First-principles data

dissociation of adsorbed HCOOH into adsorbed HCOO and H on Rh(111) with 1.9 preadsorbed Cp ligands per nm², supercell area of 1.57 nm²
functional: rev-vdW-DF2
remark: this method missed its lab check on clean surfaces' barriers; any barrier to entering the layer is left out
ETS relative to the gas-phase reactant: -0.46 eV

reaction Ru(cymene)(chd)* → Ru(cyclo[C(C(CH3)2)CHCHC(CH3)CHCH])(chd)* + H* on Ru(10-11), chd: 1,3-cyclohexadiene, cymene: p-cymene
functional: RPBE//rev-vdW-DF2
ETS relative to the gas-phase reactant: 1.34 eV

the reaction SiH4* → SiH3* + H* on Mo(110) precovered with 6.2 Br per nm², 1.12 nm² cell
functional: RPBE//rev-vdW-DF2
ETS relative to the gas-phase reactant: -0.28 eV